A (11-20) slab of hexagonal OsB (P-6m2) was studied in r²SCAN, where its surface energy equals 3.6 J/m^2.

A (105) slab of orthorhombic Mn4ScN5 (Immm) was studied in PBEsol, where its surface energy equals 1.0 J/m^2.

The (211) surface of HfZrO4 (P212121) was studied in r²SCAN, where its surface energy equals 1.3 J/m^2.

A (010) slab of orthorhombic Ni8P (Cmmm) was studied in LDA, where its surface energy equals 2.2 J/m^2.

The (2-1-16) surface of MgTi4(PO4)6 (R-3) was studied in r²SCAN (remark: may be polar), where its surface energy equals 1.0 J/m^2.

The (010) surface of Mn2FeRh3PdIn (Pmn21) was studied in r²SCAN, where its surface energy equals 1.5 J/m^2.

A (001) slab of tetragonal TiSiSb (P4/nmm) was studied in r²SCAN, where its surface energy equals 0.9 J/m^2.

Within r²SCAN, a (110) slab of monoclinic In16Se7S16F (Pm) is found to have a surface energy of 0.3 J/m^2.